Calculated properties

compound	space group	system	method	remark	result
dissociation of adsorbed CCO into adsorbed C2 and O on Ir(100)	-	-	harmonic transition-state theory on RPBE//rev-vdW-DF2	-	log₁₀ of the forward rate constant kf (s⁻¹) at 200 °C -17.1; log₁₀ of the forward rate constant kf (s⁻¹) at 300 °C -12.0; log₁₀ of the forward rate constant kf (s⁻¹) at 400 °C -8.5; log10 of the backward rate constant in site⁻¹ s⁻¹ at 300 °C and unit coverages -0.2
a single Bi adatom on Ru(0001)	-	-	transition-state theory on RPBE with r2SCAN+rVV10's prefactor	the same calculation in r2SCAN+rVV10 missed its lab check on barriers; only a scale, as the barrier is under 3 kT	jump rate per path along the easiest diffusion direction at 100 °C 5.7e+10 s⁻¹; jump rate per path along the easiest diffusion direction at 250 °C 1.3e+11 s⁻¹; jump rate per path along the easiest diffusion direction at 400 °C 2.2e+11 s⁻¹
AlN	-	substitutional B impurity at the Al site complexed with a substitutional B impurity at the Al site, charge +1, C1 symmetry, local vibrational mode: the 2nd highest of 2	r2SCAN	-	harmonic isotope shift for ¹¹B → ¹⁰B at both B atoms of the defect 28.6 cm⁻¹
monoclinic HfO2	P21/c	Ti on Hf's site next to interstitial N, net spin 0 μB at charge +1 and 1 μB at charge 0, in a metastable form at charge 0	r2SCAN	one charge is never the lowest (negative U); the host also self-traps holes; such energies were too low in their lab check	vertical emission energy for radiative hole capture at charge state 0 2.26 eV; Franck-Condon photoionization energy for hole release from charge +1 3.95 eV